DFT results

When orthorhombic Pt2Al in Pnma is calculated with TM, the calculated electronic band gap is 0.0 eV.
When hexagonal Mg6ZnGa2 in P-62m is calculated with DFT-r2SCAN, the average DOS within approximately ±0.4 eV of the Fermi level is 0.358 states/eV per atom.
When an orthorhombic CoNi(001) slab in Pnma (9.9 Å thick) is calculated with DFT-r2SCAN (remark: doubtful), the average DOS within approximately ±0.2 eV of the Fermi level is 0.925 states/eV per atom and the near-EF spin polarization is -56.04 %.
We ran DFT-HSE06 on monoclinic In6AlGa3P10 in C2 and found that its formation energy is -0.4 eV/atom.
We ran DFT (LDA) on the point defect Pt_Fe (next to 4 Fe and 4 Ga) in orthorhombic Fe3Co3Ga2 in Pmmm (16.7% Pt-doped) and found that its average DOS within approximately ±0.4 eV of the Fermi level is 0.829 states/eV per atom, its near-EF spin polarization is -32.02 %, its total magnetic moment per cell is 19.38 μB and its maximum local spin moment is 2.689 μB.
We ran PET-OMat-S (machine-learned potential) on the neutral point defect Al_Mn in tetragonal MnCo2Al3 in P4/mmm (24-atom supercell, referenced to the pure elements) and found that its E_form is 0.9 eV.
When a L21 HfNi2Al(110) slab (8.5 Å thick) is calculated with DFT-PBEsol, the work function φ is 4.1 eV.
When a hexagonal Nb4AlSiC2(11-20) slab in P-6m2 (7.8 Å thick) is calculated with MACE-MPA-0 (machine-learned potential), the E_surf is 2.3 J/m².
When a tetragonal Pd5Ni(101) slab in P4/mmm (10.6 Å thick) is calculated with DFT-HSE06, the calculated electronic band gap is 0.0 eV.
Experimentally, Ni (fcc, Fm-3m) has a saturation moment per atom of 0.61 μB. When hexagonal close-packed Ni is calculated with DFT-r2SCAN, the net spin moment is 0.7 μB/atom.
When the point defect Ge_Pd in B2 PdAl (sublattice concentration 1/16) is calculated with r2SCAN+D3(BJ)-ATM+SOC (remark: doubtful), the substitution energy is 2.5 eV.
When a trigonal Ag8Cu(0001) slab in P-31m (20.8 Å thick) is calculated with HSE03, the average DOS within approximately ±0.2 eV of the Fermi level is 0.247 states/eV per atom.
We ran DFT (LDA) on a monoclinic TlInF3(010) slab in C2/m (8.7 Å thick) and found that its electron affinity (EA) is 3.8 eV.
We ran r2SCAN+SOC on the (311) surface of L12 PdCu3 in Pm-3m (4.4 Å film) (remark: doubtful: it includes the strain energy of another functional's geometry) and found that its E_surf is 1.8 J/m².
When ScZr2PdCu2Al3 in Amm2 is calculated with DFT-r2SCAN, the average DOS within approximately ±0.4 eV of the Fermi level is 0.600 states/eV per atom.
We ran DFT-HSE06 on rhombohedral Sn3Se4 in R-3m (remark: doubtful: it includes the strain energy of another functional's geometry) and found that its formation energy is -0.3 eV/atom.
We ran DFT-r2SCAN on P substituting for In in wolframite-type InVO4 in P2/c (1 in 4) and found that its substitution energy is -0.9 eV.
When the point defect Pt_Pb in B1 PbTe (sublattice concentration 1/16) is calculated with r2SCAN+rVV10 (remark: doubtful), the total magnetic moment per cell is 0.500 μB and the maximum local spin moment is 0.146 μB.
We ran r2SCAN+D4 on the point defect As_Te (site 1 of 2) in trigonal CdZn3S2Te2 in P3m1 (sublattice concentration 1/8) and found that its substitution energy is 1.0 eV.
We ran DFT-HSE06 on orthorhombic V2MoB4 in Immm and found that its average DOS within approximately ±0.4 eV of the Fermi level is 0.303 states/eV per atom.
We ran DFT-PBEsol on the point defect Ni_Au in cubic MgYAuCu in F-43m (sublattice concentration 1/8) and found that its substitution energy is 1.2 eV.
When an orthorhombic HgZnS2(110) slab in Pmn2_1 (10.6 Å thick) is calculated with DFT-HSE06, the electron affinity (EA) is 4.7 eV.
When a tetragonal TiW2(001) slab in I4/mmm (9.5 Å thick) is calculated with DFT (LDA), the average DOS within approximately ±0.2 eV of the Fermi level is 1.639 states/eV per atom.
We ran DFT (LDA) on a rhombohedral B2PSb(11-20) slab in R3m (10.4 Å thick) and found that its calculated electronic band gap is 0.0 eV.
When a cubic Fr2KYBr6(110) slab in Fm-3m (12.4 Å thick) is calculated with SG4 (remark: doubtful: it includes the strain energy of another functional's geometry), the E_surf is 0.1 J/m².
When tetragonal Cs2PtCl4 in P4/mmm is calculated with DFT-HSE06, the calculated maximum gap around the Fermi energy is 3.631 eV and the calculated energy gap between occupied and unoccupied states is 3.631 eV.
When a monoclinic Au4Cu2Zn3(010) slab in C2/m (5.7 Å thick) is calculated with DFT-r2SCAN, the work function φ is 4.6 eV.
We ran AM05 on the (110) surface of NiAu4Zn3 in P4/mmm (8.8 Å film) and found that its work function φ is 4.9 eV.
When tetragonal MgTiNi in P4/nmm is calculated with SCAN+rVV10, the average DOS within approximately ±0.4 eV of the Fermi level is 0.803 states/eV per atom.
We ran LMBJ on monoclinic Pb6SSe3Te2 in C2/m and found that its calculated maximum gap around the Fermi energy is 1.000 eV and its calculated energy gap between occupied and unoccupied states is 1.000 eV.
When orthorhombic Ca2ZnO3 in Immm is calculated with r2SCAN+D3(BJ)-ATM, the average electron effective mass is 0.38 m₀.
When a tetragonal Cs2RuO2Cl4(100) slab in I4/mmm (10.9 Å thick) is calculated with DFT-HSE06, the calculated electronic band gap is 2.8 eV.